DFT (r2SCAN) gives a (210) slab of B2 MnNi a surface formation energy of 2.19 J/m^2.
r²SCAN+rVV10 predicts that a (221) slab of FeAl₃ (No. 136) (no spin) (remark: may be polar) has a surface formation energy of 2.18 J/m^2.